First-principles data

When an In atom (bonded to 5 O; 3.00 Å from the defect) at interstitial H (charge -1; as a hydroxyl; nearest metals Zn at 2.4 Å, Zn at 2.7 Å, In at 2.7 Å, In at 2.9 Å and In at 2.9 Å) in amorphous 3:1:1 indium-gallium-zinc oxide is calculated with r²SCAN (remark: such values missed their lab check, which had only other elements; a learned potential made the glass; metals trap two of the electrons, and in HSE06 such forms are almost never as stable as charge +1; includes a lasting rearrangement of the glass), the quadrupole coupling C_Q of ¹¹⁵In is 296 MHz and the field-gradient asymmetry η is 0.65.
When an In atom (bonded to 5 O; 2.42 Å from the defect) at an O vacancy (charge +2; the missing O was bonded to 3 In and 1 Zn; nearest metals Zn at 1.3 Å, In at 2.3 Å, In at 2.4 Å, In at 2.9 Å and Zn at 3.2 Å) in amorphous In-Zn oxide (In:Zn = 5:1) is calculated with r²SCAN (remark: such values missed their lab check, which had only other elements; a learned potential made the glass; includes a lasting rearrangement of the glass), the quadrupole coupling C_Q of ¹¹⁵In is -327 MHz and the field-gradient asymmetry η is 0.73.
When an In atom (bonded to 6 O; 2.55 Å from the defect) at interstitial H (charge +1; as a hydroxyl; nearest metals Ga at 2.4 Å, In at 2.6 Å, Ga at 2.7 Å, Ga at 2.7 Å and In at 3.2 Å) in amorphous 3:2:1 indium-gallium-zinc oxide is calculated with LAK on r²SCAN geometries (remark: such values missed their lab check, which had only other elements; a learned potential made the glass; the sign means little, as η is near 1), the quadrupole coupling C_Q of ¹¹⁵In is 225 MHz.
When an In atom (bonded to 6 O; to 7 O without the defect; 2.37 Å from the defect) at an O vacancy (charge +2; the missing O was bonded to 2 In and 2 Ga; nearest metals Ga at 2.3 Å, Ga at 2.3 Å, In at 2.4 Å, In at 2.4 Å and In at 3.6 Å) in amorphous ternary oxide containing indium and gallium in a mole ratio of 2 to 1 is calculated with r²SCAN (remark: such values missed their lab check, which had only other elements; a learned potential made the glass), the quadrupole coupling C_Q of ¹¹⁵In is 207 MHz and the field-gradient asymmetry η is 0.64.
We ran HSE06 on r²SCAN geometries on an In atom (bonded to 6 O at 2.10 to 2.36 Å) in amorphous ternary oxide containing indium and gallium in a mole ratio of 1 to 5 (defect-free, quenched sample 5) (remark: such values missed their lab check, which had only other elements; a learned potential made the glass) and found that its quadrupole coupling C_Q of ¹¹⁵In is 191 MHz.
We ran HSE06 on r²SCAN geometries on an In atom (bonded to 5 O; 3.08 Å from the defect) at an O vacancy holding one H (charge -1; as H on metal; the missing O was bonded to 3 In; nearest metals In at 2.0 Å, In at 2.1 Å, In at 2.3 Å, In at 3.1 Å and In at 3.3 Å) in amorphous 4:1:1 indium-gallium-zinc oxide (remark: such values missed their lab check, which had only other elements; a learned potential made the glass; metals trap two of the electrons, and in HSE06 such forms are almost never as stable as charge +1; includes a lasting rearrangement of the glass) and found that its quadrupole coupling C_Q of ¹¹⁵In is 234 MHz.
We ran HSE06 on r²SCAN geometries on an In atom (bonded to 6 O; 3.44 Å from the defect) at an O vacancy with one H 3.0 Å away (charge +1; as H on metal; the missing O was bonded to 2 In and 2 Ga; the metals nearest to the vacant site are In at 2.2 Å, Ga at 2.4 Å, Ga at 2.4 Å, In at 2.8 Å and Ga at 3.4 Å) in amorphous ternary oxide containing indium and gallium in a mole ratio of 1 to 1 (remark: such values missed their lab check, which had only other elements; a learned potential made the glass) and found that its quadrupole coupling C_Q of ¹¹⁵In is 191 MHz.
We ran HSE06 on r²SCAN geometries on an In atom (bonded to 5 O; 3.95 Å from the defect) at an O vacancy (charge +2; the missing O was bonded to 2 In, 1 Ga and 1 Zn; nearest metals Zn at 2.3 Å, Ga at 2.3 Å, In at 2.4 Å, In at 2.4 Å and Zn at 3.7 Å) in amorphous InGaZnO4 quenched at 3 K/ps (remark: such values missed their lab check, which had only other elements; a learned potential made the glass; the sign means little, as η is near 1) and found that its quadrupole coupling C_Q of ¹¹⁵In is 223 MHz.